{"compound": "In3Pt2Y2", "space_group": "C2/m, no. 12", "method": "r2SCAN", "n(In 5p) per atom summed over filled states": 2.2, "barycentre of the filled part of the In 5p band referenced to the Fermi energy [eV]": -3.16}
{"compound": "CoBaN", "space_group": "Pnma, no. 62", "method": "r2SCAN", "n(Ba 5p) per atom summed over filled states": 6.0, "occupied Ba 5p band centre relative to the VBM [eV]": -13.14, "n(Co 3d) per atom summed over filled states": 7.6, "occupied Co 3d band centre relative to the VBM [eV]": -1.83, "n(N 2p) per atom summed over filled states": 4.5, "occupied N 2p band centre relative to the VBM [eV]": -3.32}
{"compound": "SnPbSr2Se4", "space_group": "P2/m, no. 10", "method": "r2SCAN+rVV10", "n(Pb 6s) per atom summed over filled states": 2.0, "occupied Pb 6s band centre relative to the VBM [eV]": -7.26, "n(Pb 6p) per atom summed over filled states": 1.6, "n(Sn 5s) per atom summed over filled states": 1.9, "occupied Sn 5s band centre relative to the VBM [eV]": -5.39, "n(Sn 5p) per atom summed over filled states": 1.6}
{"compound": "CsGdN4H8", "space_group": "Cc, no. 9", "method": "r2SCAN", "n(Cs 5p) per atom summed over filled states": 6.0, "occupied Cs 5p band centre relative to the VBM [eV]": -7.77, "n(Gd 5d) per atom summed over filled states": 1.2, "occupied Gd 5d band centre relative to the VBM [eV]": -2.19, "n(Gd 4f) per atom summed over filled states": 7.1, "occupied Gd 4f band centre relative to the VBM [eV]": -2.66}
{"compound": "C12H8O4N2", "space_group": "P-1", "method": "r2SCAN+rVV10", "n(N 2p) per atom summed over filled states": 3.6, "occupied N 2p band centre relative to the VBM [eV]": -3.07}
{"compound": "AuHfSi", "space_group": "Pnma, no. 62", "method": "r2SCAN", "n(Hf 5d) per atom summed over filled states": 3.3, "barycentre of the filled part of the Hf 5d band referenced to the Fermi energy [eV]": -2.83, "n(Au 5d) per atom summed over filled states": 9.5, "barycentre of the filled part of the Au 5d band referenced to the Fermi energy [eV]": -6.30, "n(Si 3p) per atom summed over filled states": 3.2, "barycentre of the filled part of the Si 3p band referenced to the Fermi energy [eV]": -4.30}
{"compound": "CeLa2Tl3S6", "space_group": "C2/m, no. 12", "method": "r2SCAN+rVV10", "n(Tl 6s) per atom summed over filled states": 1.9, "occupied Tl 6s band centre relative to the VBM [eV]": -5.25, "n(Tl 6p) per atom summed over filled states": 0.9, "n(La 5d) per atom summed over filled states": 1.7, "n(La 4f) per atom summed over filled states": 0.2, "occupied La 4f band centre relative to the VBM [eV]": -2.56}
{"compound": "Bi2YK3S6", "space_group": "C2/m, no. 12", "method": "r2SCAN+rVV10", "n(K 3p) per atom summed over filled states": 6.0, "occupied K 3p band centre relative to the VBM [eV]": -13.00, "n(Y 4d) per atom summed over filled states": 1.7, "n(Bi 6s) per atom summed over filled states": 2.0, "occupied Bi 6s band centre relative to the VBM [eV]": -9.45, "n(Bi 6p) per atom summed over filled states": 2.1}